Formula & Symmetry & Theory & Formation energy per atom [eV atom⁻¹] \\
\hline
cubic MgO$_6$Pb$_2$Te & - & r2SCANh & -1.6 \\
orthorhombic K$_2$Se$_4$Zn$_3$ & C222 & HSE06 & -1.0 \\
tetragonal BNaO$_4$Si & I$\bar{4}$ & r²SCAN & -2.7 \\
orthorhombic BrF$_2$OPa & Pnma & r2SCAN+rVV10 & -3.4 \\